Formula  Symmetry  Case  Functional  Remark  Surface energy [J/m²]
Rh3Si(101) slab  I4/mcm, #140  film 10.8 angstroms in thickness  rev-vdW-DF2  doubtful: it includes the strain energy of another functional's geometry  2.27
IrZrAs(100) slab  Imm2, #44  film 6.2 angstroms in thickness  vdW-DF-cx  doubtful: it includes the strain energy of another functional's geometry  1.97
Ti2TaC2N  P-3m1  (10-10) surface, 5.3 Å film  MACE-MPA-0 (machine-learned potential)  -  3.22
NiPdCo4(11-20) slab  P3m1, #156  film 6.3 angstroms in thickness  PET-OMat-S (machine-learned potential)  -  2.15
AlNi5(10-10) slab  P-62m, #189  film 14.9 angstroms in thickness  LDA  doubtful: it includes the strain energy of another functional's geometry  3.36
Ba2GaSnAs  P21/m  (010) surface, 4.6 Å film  HSE12  doubtful: it includes the strain energy of another functional's geometry  0.56
CrMo4Ta3(110) slab  P4/mmm, #123  film 8.9 angstroms in thickness  SevenNet-0 (machine-learned potential)  -  2.51
AlGeO3(10-10) slab  P-31m, #162  film 8.4 angstroms in thickness  r2SCAN  -  1.46
Rh2Sn  Pnma  (110) surface, 6.7 Å film  PET-OMAD-S (machine-learned potential)  -  1.68
Y5GeTe4  I4/m  (001) surface, 12.0 Å film  PBEsol  -  0.51
Ni2Hf2Mg(100) slab  P4/mbm, #127  film 10.8 angstroms in thickness  r2SCAN+rVV10  -  2.31
AgAlO2  I-42d  (110) surface, 8.7 Å film  MACE-MPA-0 (machine-learned potential)  -  1.19
BaAg2Al2  I4/mmm  (100) surface, 6.7 Å film  mBEEF  doubtful: it includes the strain energy of another functional's geometry  0.68
ZnIr3(11-20) slab  P-6m2, #187  film 4.1 angstroms in thickness  MACE-MPA-0 (machine-learned potential)  -  2.26
Ga5InMg6(010) slab  C2/m, #12  film 6.4 angstroms in thickness  PBEsol  -  0.80
CrBa3N3(0001) slab  P6_3/m, #176  film 13.5 angstroms in thickness  r2SCAN  -  0.61
Ni2NdGe2(100) slab  I4/mmm, #139  film 4.1 angstroms in thickness  PET-OMat-S (machine-learned potential)  -  1.22
Co5V(010) slab  Cmmm, #65  film 10.5 angstroms in thickness  PBEsol  doubtful  3.06
Ge6SiC(010) slab  Cm, #8  film 3.8 angstroms in thickness  HISS  doubtful: it includes the strain energy of another functional's geometry  0.78
CuLa4Mg(110) slab  P4/mmm, #123  film 10.4 angstroms in thickness  PET-OMAD-S (machine-learned potential)  -  0.65
Y2PTe(11-20) slab  P6_3/mmc, #194  film 6.1 angstroms in thickness  PET-OMat-S (machine-learned potential)  -  1.12
L12 InPt3(311) slab  Pm-3m, #221  film 4.8 angstroms in thickness  r2SCAN  -  1.69
YAgSnTe3  P21/m  (100) surface, 8.5 Å film  r2SCAN  -  0.34
LaLuO3  P63/mmc  (11-20) surface, 3.8 Å film  SevenNet-l3i5 (machine-learned potential)  -  0.87
Al2Ga3P3Sb2(100) slab  Imm2, #44  film 4.0 angstroms in thickness  HSE06  -  0.55
Au2Ag3  C2/m  (001) surface, 4.5 Å film  r2SCAN  -  1.09
Mo5Ti2(0001) slab  R-3m, #166  film 12.7 angstroms in thickness  EAM (force field)  -  2.46
CuW4Ta5(110) slab  P4/mmm, #123  film 4.5 angstroms in thickness  HSE06  doubtful: it includes the strain energy of another functional's geometry  2.96
layered perovskite distrontium ruthenate(001) slab  -  film 12.7 angstroms in thickness  vdW-DF-cx  doubtful: it includes the strain energy of another functional's geometry  0.93
BiCdCsBr6(11-20) slab  P312, #149  film 14.5 angstroms in thickness  r2SCAN+D3(BJ)-ATM+SOC  doubtful: it includes the strain energy of another functional's geometry  0.18
PdCo2Fe2(110) slab  I4/mmm, #139  film 7.9 angstroms in thickness  PBEsol  -  2.41
Mo2Ti(110) slab  I4/mmm, #139  film 4.4 angstroms in thickness  MACE-MPA-0 (machine-learned potential)  -  2.27